Simulation summary

The (111) surface of Pd (Fm-3m) (13.4 Å film) was studied in LDA (VWN), where its N(E) within ~0.2 eV of EF equals 2.228 states/eV per atom.